Simulation summary

At the rev-vdW-DF2 level, the C(CHCH)CHCHCHCHCH ring adsorbed on Ru(10-11) shows a shortest interfacial C–Ru bond, adsorbate C to surface Ru of 2.06 Å and a longest intra-adsorbate C-C bond length of 1.46 Å.